Calculated properties

[r²SCAN+U] monoclinic Mg₃VO₄ (#13): bulk modulus B = 171 GPa
[r²SCAN] Sc2Ga3HO6F (P2/m): bulk modulus B = 44 GPa
[r²SCAN+rVV10] monoclinic Bi(IO₃)(SO₄) (#14): bulk modulus B = 42 GPa
[r²SCAN] tetragonal Sc₁₅Ti₁₆N₃₂ (#115): bulk modulus B = 246 GPa
[r²SCAN] tetragonal Cu₆Zn₆Al (#139): bulk modulus B = 131 GPa
[r²SCAN] rhombohedral Au₃SbS₃ (#161): bulk modulus B = 32 GPa
[r²SCAN+U] Nb2Mo2O11 (Cmm2): bulk modulus B = 114 GPa
[r²SCAN] orthorhombic Ni₂FeO₄ (#74): bulk modulus B = 200 GPa
[r²SCAN] orthorhombic In₂Ga₃O₆N (#44): bulk modulus B = 93 GPa
[r²SCAN+rVV10] orthorhombic In₂Al₃Sb₅ (#36): bulk modulus B = 53 GPa
[r²SCAN+U] triclinic MgCrP₂O₇ (#2): bulk modulus B = 118 GPa
[r²SCAN+rVV10] orthorhombic CaSO₄ (#62): bulk modulus B = 54 GPa; vs observed: CaSO4 (orthorhombic, Cmcm): bulk modulus = 52.2 GPa (single crystal, 298 K, Reuss value from single-crystal elastic constants)
[r²SCAN] tetragonal Li₅AgTa₂Te₈ (#111): bulk modulus B = 9 GPa
[r²SCAN] orthorhombic Hf₃ZrO₈ (#48): bulk modulus B = 197 GPa
[r²SCAN] rhombohedral CuGeAsSe (#160): bulk modulus B = 70 GPa
[r²SCAN] orthorhombic Ba₃Zn₂Ga₄ (#65): bulk modulus B = 38 GPa
[r²SCAN] tetragonal Ac₄Mg₃Cd₅Al₈ (#115): bulk modulus B = 59 GPa
[r²SCAN] orthorhombic MgNb₂O₄ (#60): bulk modulus B = 171 GPa
[r²SCAN] monoclinic Cs₄ZnBeSn₂Te₈ (#9): bulk modulus B = 17 GPa
[r²SCAN+U] rhombohedral CdNiO₂ (#166): bulk modulus B = 176 GPa
[r²SCAN+U] triclinic Fe₉O₁₀ (#2): bulk modulus B = 165 GPa
[r²SCAN] orthorhombic LiBa₃Ta₂O₅(BO₃)₂F (#38): bulk modulus B = 112 GPa
[r²SCAN] cubic FeZn₃ (#221): bulk modulus B = 120 GPa
[r²SCAN+rVV10] Rb3Cu5Se5 (Imm2): bulk modulus B = 28 GPa